Computed values

formula, system, functional, remark, result
(0001) face of beta-Si3N4 bearing 6.0 OH and 6.0 NH species per square nanometre, "surface N atom (bonded to 2 H and 2 Si; donating 2 H bonds to O; 1.3 Å below the adsorbate-free surface's top heavy atom) beside intact adsorbed BF3, surface concentration Γ = 0.67 nm⁻²", HSE06 ΔSCF on r2SCAN+rVV10 geometries, "its lab check passed, but had no case like this; the surface is metastable, as it has a lower form; a bond of the surface opens", "N 1s core-level binding energy (CLBE, from the surface's pre-adsorption vacuum level, aligned to one measured peak) 405.50 eV; N 1s core-level shift with respect to the substrate line 2.59 eV"
"bare Si(100), with buckled dimers (p(2×2))", "N atom (in C6H18N3Ti; bonded to 2 C and Ti; one of 2 alike) of the adsorbed product of the step Ti(NMe2)4 → Ti(NMe2)3* + NMe2*, coverage 0.85 per nm²", PBEsol ΔSCF on r2SCAN+rVV10 geometries, "its lab check passed, but had no case like this; the product may have lower forms", "N 1s core-level binding energy (CLBE, from the surface's pre-adsorption vacuum level, aligned to one measured peak) 403.60 eV"
monoclinic HfO2(-111) hydroxylated to 2.3 bridged and 2.3 terminal OH groups/nm², "N atom (in C4H13N2OSn; bonded to 2 C and Sn) of the adsorbed product of the step O-Sn(NMe2)3* + H2O → O-Sn(NMe2)2(OH)* + HNMe2 (earlier: Sn(NMe2)4 binds at O-H and loses NMe2 as HNMe2), surface concentration Γ = 0.76 nm⁻²", r2SCAN ΔSCF on r2SCAN+rVV10 geometries, "its lab check passed, but had no case like this; the product may have lower forms", "N 1s core-level binding energy (CLBE, from the surface's pre-adsorption vacuum level, aligned to one measured peak) 403.25 eV"
amorphous InGaZnO4 with 6.9 OH groups/nm², "N atom (bonded to H, C and Si) of intact adsorbed SiH2(NHtBu)2, surface concentration Γ = 0.43 nm⁻²", r2SCAN ΔSCF on r2SCAN+rVV10 geometries, "its lab check passed, but had no case like this; one small patch, and a learned potential made the glass; the surface is metastable, as it has a lower form; a bond of the surface opens", "N 1s core-level binding energy (CLBE, from the surface's pre-adsorption vacuum level, aligned to one measured peak) 402.45 eV"
clean Ta(110), "N atom (in C6H18N3Si; bonded to 2 C and Si) of reacted SiH(NMe2)3 (split into C6H18N3Si (on Ta) and H (on Ta)), surface concentration Γ = 0.81 nm⁻²", r2SCAN ΔSCF on r2SCAN+rVV10 geometries, "its lab check passed, but had no case like this; other products may be lower", N 1s core-level binding energy relative to EF (calibrated against one experimental peak) 398.51 eV
amorphous SiO2 with 4.1 OH groups/nm², "N atom (in C2H6NSb; bonded to 2 C and Sb) of the adsorbed product of the step O-H* + O-Sb(NMe2)2* → (O)2Sb(NMe2)* + HNMe2 (earlier: Sb(NMe2)3 binds at O-H and loses NMe2 as HNMe2), surface concentration Γ = 0.69 nm⁻²", r2SCAN ΔSCF on r2SCAN+rVV10 geometries, "its lab check passed, but had no case like this; one small patch, and a learned potential made the glass; the surface is metastable, as it has a lower form; the product may have lower forms; less sure, as electrons probably drifted into a level that the hole pulls down", "N 1s core-level binding energy (CLBE, from the surface's pre-adsorption vacuum level, aligned to one measured peak) 403.86 eV"
clean Cu(100), "N atom (bonded to 2 C and Si, and to Cu of the surface; one of 2 alike) of intact adsorbed SiMe2(NMe2)2, surface concentration Γ = 0.99 nm⁻²", RPBE ΔSCF on r2SCAN+rVV10 geometries, "its lab check passed, but had no case like this; the hole is probably overscreened in this small cell", N 1s core-level binding energy relative to EF (calibrated against one experimental peak) 399.66 eV
GaN(10-10) with one NH2 on each surface Ga atom and one H on each surface N atom, "surface N atom (bonded to 2 H, and to O of the adsorbate; donating an H bond to N; 1.8 Å above the adsorbate-free surface's top heavy atom) beside reacted O3 (split into H2NO (with NH2 from the slab, with no bond to the surface) and O2 (on Ga)), surface concentration Γ = 1.01 nm⁻²", r2SCAN ΔSCF on r2SCAN+rVV10 geometries, "its lab check passed, but had no case like this; other products may be lower; less sure, as electrons probably drifted into a level that the hole pulls down", "N 1s core-level binding energy (CLBE, from the surface's pre-adsorption vacuum level, aligned to one measured peak) 404.81 eV; N 1s core-level shift with respect to the substrate line 3.74 eV; ΔBE_final(N 1s) vs. substrate peak 1.43 eV"
bare (110) face of GaAs, "N atom (in C6H18N3Ti; bonded to 2 C and Ti, and to Ga of the surface) of the adsorbed product of the step Ti(NMe2)4 → Ti(NMe2)3* + NMe2*, surface concentration Γ = 0.74 nm⁻²", PBEsol ΔSCF on r2SCAN+rVV10 geometries, "its lab check passed, but had no case like this; the product may have lower forms", "N 1s core-level binding energy (CLBE, from the surface's pre-adsorption vacuum level, aligned to one measured peak) 403.85 eV"
a-HfO2/a-In3GaZn2O8 stack, "added N atom (bonded to 1 H at 1.01 Å, 1 Ga at 1.87 Å, 1 Zn at 1.91 Å and 1 Hf at 2.17 Å; 0.6 Å into the amorphous In3GaZn2O8 from the interface) at N on O's site with added H (charge 0; 0.9 Å into the amorphous In3GaZn2O8 from the interface) in a stack", r2SCAN ΔSCF on HSE06 geometries, atoms' shifts narrowly missed their lab check; one small model of the interface, N 1s core-level binding energy referenced to the a-In3GaZn2O8 VBM (calibrated against one experimental line) 395.42 eV
bare TiN(100), "surface N atom (bonded to 5 Ti, and to Si of the adsorbate; level with the adsorbate-free surface's top heavy atom) beside the adsorbed product of the step SiH3* → SiH2* + H* (earlier: SiH3(NiPr2) dissociates at its bond to NiPr2), coverage 0.86 per nm²", r2SCAN ΔSCF on r2SCAN+rVV10 geometries, "its lab check passed, but had no case like this; the product may have lower forms", N 1s core-level binding energy relative to EF (calibrated against one experimental peak) 397.51 eV; N 1s core-level shift with respect to the substrate line 0.30 eV; N 1s initial-state shift vs. the substrate line 0.15 eV; ΔBE_final(N 1s) vs. substrate peak 0.15 eV
pristine (-111) facet of m-ZrO2, "N atom (bonded to 2 C and Zr, and to Zr of the surface; one of 2 alike) of intact adsorbed Zr(NMe2)4, surface concentration Γ = 0.75 nm⁻²", HSE06 ΔSCF on r2SCAN+rVV10 geometries, "its lab check passed, but had no case like this; at best metastable, as a reacted form is lower", "N 1s core-level binding energy (CLBE, from the surface's pre-adsorption vacuum level, aligned to one measured peak) 402.71 eV"